Calculated properties

Within DFT (r2SCAN), orthorhombic uranium chromium carbide (UCrC2) (space group Pnma, No. 62) is found to have a density of 11.12 g/cm³, an energy above competing phases of 16 meV/atom, a cohesive energy of 6.25 eV/atom and a states at Fermi level of 0.42 per eV per atom.
Within DFT (r2SCAN), normal spinel magnesium aluminium oxide is found to have a density of 3.59 g/cm³, an energy above competing phases of -41 meV/atom and a cohesive energy of 6.15 eV/atom. As measured, MgAl2O4 (Fd-3m) has a density of 3.55 g/cm³ (spinel) and a cohesive energy of 6.101 eV per atom.